Simulation summary

With r2SCAN+rVV10, we obtain for S8Ta5 [C2/m] a formation energy of -1.22 eV/atom.
With HSE06, we obtain for Hf2N2Po [C2/c] a volume of 19.1 Å³/atom.
Calculations on Cu2GeKSe4 [I-42m] with r2SCAN+rVV10 yield a shear modulus of 17 GPa and a Young's modulus of 45 GPa.
Calculations on a (001)-oriented surface of C2NTaTcW [Amm2] with r2SCAN yield a surface energy of 2.37 J/m2.
Calculations on the (121) surface of Ca3GeO [Pnma] with r2SCAN yield a surface energy of 0.85 J/m2.
With HSE06 with spin-orbit coupling, we obtain for B5C6N5 [P-6m2] a computed band gap of 0.00 eV.
Calculations on a (112)-oriented surface of BeTe2Zn [P-4m2] with r2SCAN yield an ionization energy of 5.45 eV.
With r2SCAN, we obtain for AlO3Tm perovskite a volume of 9.9 Å³/atom.
With TASK, we obtain for cubic barium stannate [Pm-3m] a computed excess of the least direct gap over the band gap in TASK of 0.51 eV.
Calculations on AlMoSi [Fdd2] with r2SCAN+rVV10 yield a shear modulus of 116 GPa and a Young's modulus of 290 GPa.
Calculations on a (10-14)-oriented surface of neodymium aluminate (NdAlO3) [R-3c] with r2SCAN yield a surface energy of 1.56 J/m2.
Calculations on N2ScTi [I4_1/amd] with r2SCAN yield a volume of 10.3 Å³/atom.